Computed values

O vacancy holding one H in amorphous In-La oxide (In:La = 5:1), site-averaged; r2SCAN meta-GGA (remark: a learned potential made the glass; not checked against measurements); H incorporation energy per atom in the vacancy, referenced to H2 gas, charge 0 when empty and +1 when filled, Fermi level at the CBM (negative is favorable) -0.45 eV; H incorporation energy per atom in the vacancy, referenced to H2 gas, charge +2 when empty and +1 when filled, Fermi level at the CBM (negative is favorable) -0.09 eV